We ran GGA-PBEsol on the clean TaC(100) surface with an adsorbed Rh_3 cluster (lowest form found, unreacted with the surface) (remark: the same calculation in r2SCAN+rVV10 missed its lab check) and found that its per-atom dissociation energy of the supported cluster into isolated adatoms is 0.44 eV, its adatom detachment energy (one atom, final state an isolated adatom) is 0.68 eV, its formation energy per atom relative to the bulk metal is 0.63 eV and its cohesive energy per atom of the adsorbed cluster, including its bonding to the surface, vs. free atoms (positive = bound) is 6.04 eV.

We ran r2SCAN-D4//ωB97X-D3(BJ) on the prereactive complex in the gas-phase abstraction reaction of WCl6 with SiCl3 forming WCl5 and SiCl4 (doublet) (remark: not checked against measurements; strong spin-orbit coupling is left out) and found that its ΔH(298 K) relative to separated reactants is -9.5 kJ mol⁻¹.

When a Ga atom (bonded to 4 O; 3.21 Å from the defect) at an O vacancy holding two H (charge +2; as one H on metal and a hydroxyl; the missing O was bonded to 2 Ga and 1 Zn; nearest metals Ga at 1.7 Å, Zn at 1.9 Å, Ga at 2.5 Å, Ga at 3.1 Å and In at 3.5 Å) in a-InGaZnO (In:Ga:Zn = 1:3:2) is calculated with r2SCAN meta-GGA (remark: such values missed their lab check; a learned potential made the glass; the sign means little, as η is near 1), the ⁷¹Ga NMR quadrupolar coupling parameter C_Q is 18.2 MHz and the quadrupolar asymmetry is 1.

We ran r2SCAN on r2SCAN+rVV10 geometries on the reaction Si-O + HCl → Si-Cl + H-O of one molecule with one Si-O bond in organosilicate glass (SiCOH) with 25% of the bridging O atoms replaced by CH2 (Si32C16O48H32 supercell) (at one 1.63 Å bond picked for a low transition state, with the attacked Si bonded to 2 O and 2 C, and the leaving O to 2 Si at an angle of 134° to the bond) (remark: not checked against measurements; the glass is a bond-switching model) and found that its relative energy ΔE of the reactant complex (free gas + empty glass = 0) is -0.22 eV.

When interstitial As in rhombohedral Bi2Te3 (R-3m) is calculated with r2SCAN+rVV10, the dNN(As–Te) at q = -1 is 2.53 angstrom.

When Mo4 adsorbed on NH2-terminated α-cristobalite SiO2(101) with 4.9 groups per nm² (unreacted with the surface) is calculated with GGA-PBEsol (remark: the same calculation in r2SCAN+rVV10 missed its lab check; may include a change of the surface itself; the surface is metastable, as it has a lower form), the energy of the heaped or upright form less the flat-lying form is -1.01 eV.

When the reaction Mo(CO)6 → MoC6O6(NH2)* (in which the surface's Si-N bond parts, with what it took from the surface in brackets) at a full inhibitor layer of HCOOH (bound by HCOOH + NH2* → CHO2* + NH3; 4.3 per nm²), less one molecule per cell, on a-Si3N4 surface bearing 4.3 NH2 groups and 4.3 NH groups per nm² (1.16 nm² cell, gas at 10 Pa) is calculated with transition-state theory on rev-vdW-DF2//r2SCAN+rVV10 (remark: not checked against measurements; an unconfirmed saddle; its edge-sharing tetrahedra may be unusually reactive; one patch of a glass that a learned potential made; the slab has a lower form; with estimated vibrations), the log10 of the forward rate constant from the adsorbed state (s⁻¹) at 250 °C is -2.0.

We ran PBE0-D3(BJ) on gaseous Ti(NHMe)(OMe)3 and found that its d(Ti-N), centre to ligand is 1.885 angstrom, its d(Ti-O), centre to ligand is 1.795 angstrom, its q(Ti) of the central atom, IAO is 1.47 e and its Q_Bader of the central Ti is 2.27 e.

When the gas-phase ion-pair formation e⁻ + SiH(NEt2) → Si(NEt2)⁺ + H⁻ + e⁻ is calculated with PBE0-D3(BJ)//ωB97X-D3(BJ) (remark: not checked against measurements), the 0 K thermochemical limit for the reaction is 8.59 eV.

When the second intermediate in the aqueous cleavage of the Si-N bond of Si(NH2)2F-NH2 (a cluster model of silicon nitride) by H3PO4 (3 further explicit waters, etchant at 1 mol/L, associative path; at this point: adduct) is calculated with B3LYP-D4/C-PCM, the Si–N(leaving group) distance is 1.924 angstrom, the Si–O distance to the incoming group is 1.655 angstrom and the angle between the newly formed bond and the leaving-group bond is 91 deg.

When gaseous Ta(NMe2)⁺ (cation of: (dimethylamido)tantalum) is calculated with ωB97M-V//ωB97X-D3(BJ) (remark: a ground state's spin is unsure), the ground state multiplicity M is 4.

We ran ωB97M-V/SMD//B3LYP-D4 on the reaction of the F⁻ anion with Ge(SiH3)(OH)2–SiH3 (model compound for SiGe) that cleaves the Ge–Si linkage in water (2 further explicit waters, etchant at 1 mol/L, associative path) (remark: this method missed its lab check) and found that its product-complex free energy at 25 °C, referenced to the free reactants is -19.9 kJ mol⁻¹.

We ran ωB97M-V/C-PCM//B3LYP-D4 on the aqueous oxidation of the Si-H bond of Si(BH3⁻)(SiH3)(OH)-H (a cluster model of silicon with boron) by H2O2 (3 further explicit waters, etchant at 1 mol/L, one-step oxidation) (remark: this method missed its lab check) and found that its complexation free energy at 25 °C (reactant complex minus separated reactants) is 21.5 kJ mol⁻¹ and its product-complex free energy at 25 °C, referenced to the free reactants is -422.6 kJ mol⁻¹.

We ran scalar-relativistic CCSD(T) on an isolated pair of neutral Au atoms (lowest electronic state found, relative to the separate atoms) (remark: not checked against measurements) and found that its energy relative to the separated atoms at R = 0.45 Å is 8158.7 eV, its energy relative to the separated atoms at R = 0.9 Å is 580.9 eV, its energy relative to the separated atoms at R = 1 Å is 362.6 eV, its energy relative to the separated atoms at R = 1.1 Å is 233.0 eV, its energy relative to the separated atoms at R = 1.2 Å is 151.0 eV and its energy relative to the separated atoms at R = 1.3 Å is 98.41 eV.

We ran B2GP-PLYP-D3(BJ)//ωB97X-D3(BJ) on the gas-phase dissociative ionization e⁻ + SiMe2(OSiMe3)2 → SiMe2(OSiMe3)⁺ + OSiMe3 + 2 e⁻ (parent molecule: octamethyltrisiloxane) (remark: not checked against measurements) and found that its 0 K thermochemical limit for the reaction is 11.83 eV.

When a single gas-phase pair of neutral He and Ti atoms (lowest electronic state found, head-on collision, by centre-of-mass energy) is calculated with scalar-relativistic r2SCAN (remark: not checked against measurements; r2SCAN's free Ti atom has a configuration that isn't the lowest in CCSD(T)), the minimum interatomic separation R_min in a collision at 1 eV is 1.565 angstrom, the minimum interatomic separation R_min in a collision at 3 eV is 1.336 angstrom, the minimum interatomic separation R_min in a collision at 10 eV is 1.077 angstrom, the minimum interatomic separation R_min in a collision at 30 eV is 0.816 angstrom and the minimum interatomic separation R_min in a collision at 100 eV is 0.548 angstrom.